Calculated properties

| crystal | symmetry | case | theory | remark | result |
|---|---|---|---|---|---|
| TaW2Mo | P4/mmm | Sc substituting for Ta, 1 in 8 | PET-MAD-S 1.6 (machine-learned potential) | - | substitution energy 0.6 eV |
| WK<sub>3</sub>S<sub>4</sub>(001) slab | I-43m, no. 217 | 7.6 Å film | r2SCAN+SOC | - | work function 3.2 eV |
| Nb<sub>2</sub>S(100) slab | C2/m, no. 12 | 6.8 Å film | PET-OMat-S (machine-learned potential) | - | surface energy 1.0 J/m2 |
| Ga<sub>3</sub>RhSc<sub>3</sub>Si<sub>2</sub>(10-10) slab | P-62m, no. 189 | 17.0 Å film | DFT-PBEsol | - | work function 3.6 eV |
| MoV | - | slab model of the (001) surface, about 12 Å thick ({100} on the underlying cubic axes), with Cr for the outermost Mo | DFT (LDA) | - | work function 4.1 eV |
| IrCuK<sub>2</sub>H<sub>6</sub> | P-3m1, no. 164 | - | DFT-PBEsol | - | energy of formation -0.3 eV/atom |
| ZrHfSe<sub>2</sub>Te<sub>2</sub> | Pm, no. 6 | nanosheet, 4 layers | DFT (LDA) | doubtful | work function 5.2 eV |
| Ta<sub>4</sub>Zr | I4/m, no. 87 | Sc on the Ta site, 1 in 20 | DFT-HSE06 | - | density of states within about 0.4 eV of the Fermi level 1.023 states/eV per atom |
| GaIn<sub>4</sub>AsSb<sub>4</sub> | Imm2, no. 44 | - | DFT-PBEsol | without LO-TO splitting | top optical phonon 205 cm-1 |
| Bi<sub>2</sub>SSeI<sub>2</sub> | Pm, no. 6 | nanosheet, 1 layer | HSE06+BSE | - | binding energy of the lowest direct exciton 0.782 eV; energy of the lowest bright exciton 2.123 eV |
| SnIrY(001) slab | Pnma, no. 62 | 8.0 Å film | DFT-HSE06 | - | work function 3.4 eV |
| Pd<sub>2</sub>Nb | Immm, no. 71 | - | HSE03 | - | density of states within about 0.2 eV of the Fermi level 0.513 states/eV per atom; mean Fermi velocity 6.464 10⁵ m/s |
| Nb<sub>2</sub>Ti<sub>2</sub>C<sub>3</sub>(001) slab | C2/m, no. 12 | 15.8 Å film | DFT-PBEsol | - | work function 3.4 eV |
| Ga<sub>2</sub>Co<sub>2</sub>V<sub>3</sub> | R-3m, no. 166 | Ta on the vanadium site (next to 4 Co, 6 Ga and 4 V), 1 in 12 | DFT-r2SCAN | doubtful | density of states within about 0.4 eV of the Fermi level 0.612 states/eV per atom; spin polarisation near the Fermi level 20.61 %; net spin moment of the cell 10.51 μB; largest spin moment on one atom 1.246 μB |
| Zn<sub>2</sub>AgLa(100) slab | Pnma, no. 62 | 10.5 Å film | DFT-HSE06 | doubtful: it includes the strain energy of another functional's geometry | surface energy 1.0 J/m2 |
| CoMgK<sub>2</sub>H<sub>6</sub> | P-3, no. 147 | neutral interstitial Li, 30-atom cell | PBEsol+SOC | - | density of states within about 0.4 eV of the Fermi level 0.251 states/eV per atom |
| La<sub>3</sub>Ba(110) slab | P4/mmm, no. 123 | 5.2 Å film | vdW-DF-cx | doubtful: it includes the strain energy of another functional's geometry | surface energy 0.9 J/m2 |
| ScHfIrPd | F-43m | (110) surface, 11.5 Å film | DFT-r2SCAN | - | work function 3.9 eV |
| La8PdSn2 | - | (001) film, about 13 Å thick (on the ordered crystal's own axes), with Lu for the outermost La | rMS-RPBEl | - | work function 3.1 eV |
| PtBa<sub>4</sub>P(001) slab | C2/c, no. 15 | 6.3 Å film | DFT-HSE06 | - | work function 2.3 eV |
| TaCoNiAl | F-43m | Nb substituting for Ta, 1 in 8 | rMS-RPBEl | - | density of states within about 0.4 eV of the Fermi level 0.652 states/eV per atom; spin polarisation near the Fermi level -43.93 %; net spin moment of the cell 11.08 μB; largest spin moment on one atom 1.136 μB |
| Sc<sub>5</sub>Si<sub>2</sub>Te<sub>2</sub> | - | slab model of the (001) surface, about 11 Å thick (on the ordered crystal's own axes), with Y for the outermost Sc | DFT (LDA) | - | work function 2.8 eV |
| Ga2AlN3 | P-4m2 | neutral Ga vacancy (site 2 of 3), 48-atom cell, from the pure elements | DFT-PBEsol | - | defect formation energy 7.5 eV |
| ThIrSi3 | I4mm | (100) surface, 4.2 Å film | TASK | - | work function 4.2 eV |